Computed values

formula, symmetry, functional, remark, volume per atom [Å^3/atom]
K2 Sb1 Te4 Y1, "P2/m, monoclinic", PET-OMat-S (machine-learned potential), -, 36.5
HgPb2Cl4, C2/m, MACE-MPA-0 (machine-learned potential), doubtful: it relaxed to a cell whose proportions differ from the given one's by over 8%, 41.9
Cd3 Pb1 Te4, "Pmm2, orthorhombic", LDA, -, 35.3
Ag2 S4 Si1 Sr1, "I222, orthorhombic", PET-OMat-S (machine-learned potential), -, 22.5